Simulation summary

Compound & System & Theory & Remark & Result \\
\hline
Si(100)-(2×1), with one OH and one H on each dimer, and every OH on the same side of the row & recoil ejection of Si from the surface, kick along the outward normal to the Si atom, which has 4 Si-Si bonds to the surface and lies 3.26 Å below the highest atom, 1.18 nm² cell at 0 K, one trajectory after a recoil of 14.11 eV & r2SCAN molecular dynamics & - & potential energy gain after 5.57 fs 1.60 eV; potential energy gain after 11.74 fs 4.32 eV; potential energy gain after 17.58 fs 5.61 eV; potential energy gain after 25.47 fs 6.82 eV; potential energy gain after 34.33 fs 7.47 eV; potential energy gain after 44.18 fs 7.57 eV \\
m-HfO$_{2}$(-111) fluorinated to 18.3 F atoms/nm² & recoil ejection of HfF from the surface, 22.25 eV recoil along the outward surface normal applied to HfF as a unit, bridging ligands included, 4 Hf-O, 3 Hf-F and 1 F-Hf surface bonds, Hf 2.72 Å beneath the topmost atom, 1.31 nm² supercell, T = 0 K, single MD trajectory & r2SCAN molecular dynamics & may be off, as the trajectory didn't conserve energy well & potential energy gain after 247.39 fs 14.61 eV; potential energy gain after 285.38 fs 13.64 eV; potential energy gain after 327 fs 14.61 eV; potential energy gain after 367.49 fs 15.36 eV \\
restructured variant of non-crystalline Si$_{3}$N$_{4}$ carrying both NH and F & recoil ejection of Si from the surface, individual trajectory of silicon recoiling perpendicularly outward from 1.73 Å below the slab's highest atom, initial kinetic energy 18.44 eV, 4 Si–N bonds to the surface, 0 K, 1.16 nm² cell & r2SCAN molecular dynamics & a learned potential made the glass & potential energy gain after 4.94 fs 3.31 eV; potential energy gain after 10.74 fs 5.21 eV; potential energy gain after 17.17 fs 7.19 eV; potential energy gain after 22.92 fs 8.77 eV; potential energy gain after 30.52 fs 10.67 eV; potential energy gain after 39.32 fs 12.21 eV \\
α-cristobalite SiO2(101) with 4.9 F per nm² & one impact of a neutral 25 eV Ar atom, incident along the normal, aimed at a point 0.1 Å from the highest Si atom, on a line that passes 0.72 Å from F 1.3 Å above the top and 0.10 Å from Si 0.1 Å below the top, slab at 0 K, depths below the host's highest atom, negative above it & r2SCAN molecular dynamics & one trajectory, not a mean & potential energy gain after 1.2 fs -0.01 eV; potential energy gain after 7.1 fs 0.13 eV; potential energy gain after 13 fs 1.72 eV; potential energy gain after 20.4 fs 7.91 eV; potential energy gain after 30.8 fs 4.69 eV; potential energy gain after 44.4 fs 10.48 eV \\